Bi2GeO5(110) covered by Bi2S3(100) by r²SCAN+rVV10 with HSE06 band edges → valence band offset E_v(Bi2S3) − E_v(Bi2GeO5) 1.01 eV, conduction band offset E_c(Bi2S3) − E_c(Bi2GeO5) -0.893 eV
InGaO3(11-20) covered by MgGeP2(001), lattice match 2 by r²SCAN+rVV10 with HSE06 band edges → valence band offset E_v(MgGeP2) − E_v(InGaO3) 2.23 eV, conduction band offset E_c(MgGeP2) − E_c(InGaO3) 1.02 eV
Si(100) covered by Ba4As2O(001) by r²SCAN+rVV10 with HSE06 band edges → valence band offset E_v(Ba4As2O) − E_v(Si) -0.345 eV, conduction band offset E_c(Ba4As2O) − E_c(Si) -0.328 eV
Fd-3m Si(110) on Pnma K2SO4(100), fit 3 by r²SCAN+rVV10 with HSE06 band edges → valence band offset E_v(Si) − E_v(K2SO4) 2.86 eV, conduction band offset E_c(Si) − E_c(K2SO4) -3.61 eV